{"compound": "bare m-HfO₂(-111) surface", "system": "ordered monolayer of the carboxylic acid C13H10O2 (R-COOH → RCOO* + H*, R = biphenyl-4-yl, H* on a surface anion)", "method": "r2SCAN+rVV10 on rev-vdW-DF2 geometries", "remark": "not checked against measurements; a small difference, which magnifies errors", "energy change per molecule added on taking the packing density from 2.29 to 4.58 per nm² (negative if energy is released) [eV]": -2.5}
{"compound": "amorphous SiO₂ surface bearing 4.1 OH groups per nm²", "system": "inhibitor layer of hexanethiol (bound by HexSH + OH* → C6H13S* + H2O), simulation cell cross-section 1.45 nm²", "method": "r2SCAN+rVV10", "remark": "this method missed its lab check on layers' densities and losses; one patch of a glass that a learned potential made; the slab has a lower form; this layer may not form", "mean reaction energy of the molecules added between 0 and 0.7 per nm² [eV]": -0.01, "mean reaction energy of the molecules added between 0.7 and 1.4 per nm² [eV]": 0.28, "mean reaction energy of the molecules added between 1.4 and 2.1 per nm² [eV]": 0.21, "mean reaction energy of the molecules added between 2.1 and 2.8 per nm² [eV]": 0.40}
{"compound": "clean W(110)", "system": "inhibitor layer of methanesulfonic acid (bound by MeSO3H → CH3SO3* + ½ H2), simulation cell cross-section 1.48 nm²", "method": "rev-vdW-DF2//r2SCAN+rVV10", "remark": "r2SCAN+rVV10 missed its lab check on layers' densities and losses", "mean reaction energy of the molecules added between 4 and 4.7 per nm² [eV]": -2.08, "mean reaction energy of the molecules added between 4.7 and 5.4 per nm² [eV]": -1.61, "mean reaction energy of the molecules added between 5.4 and 6.1 per nm² [eV]": -0.38, "mean reaction energy of the molecules added between 6.1 and 6.7 per nm² [eV]": 1.64}
{"compound": "clean Cu(111)", "system": "inhibitor layer of butylphosphonic acid (bound by BuPO3H2 → PC4H10O3* + ½ H2), simulation cell cross-section 1.48 nm²", "method": "optB88-vdW//r2SCAN+rVV10", "remark": "r2SCAN+rVV10 missed its lab check on layers' densities and losses", "mean reaction energy of the molecules added between 0 and 0.7 per nm² [eV]": -1.19, "mean reaction energy of the molecules added between 0.7 and 1.3 per nm² [eV]": -1.69, "mean reaction energy of the molecules added between 1.3 and 2 per nm² [eV]": -2.14, "mean reaction energy of the molecules added between 2 and 2.7 per nm² [eV]": -1.85, "mean reaction energy of the molecules added between 2.7 and 3.4 per nm² [eV]": -1.75, "mean reaction energy of the molecules added between 3.4 and 4 per nm² [eV]": -1.70}